Calculated properties

DFT (PBEsol) predicts that monoclinic TiTa$_{2}$W$_{3}$ in No. 10 has a volume of 16.3 Å³/atom.
DFT (PBE) predicts that antiperovskite Sc$_{3}$AlC has a volume of 18.3 Å³/atom.